{"compound": "Lu2TiO5", "space_group": "Cmcm", "system": "(001) surface, 10.3 Å film", "method": "SCAN+rVV10", "remark": "doubtful: it includes the strain energy of another functional's geometry", "surface energy [J/m²]": 1.68}
{"compound": "barium bismuth niobium oxide Ba2BiNbO6", "space_group": "C2/m", "system": "(010) surface plane, 6.0 Å film", "method": "r2SCAN", "surface energy [J/m²]": 0.46}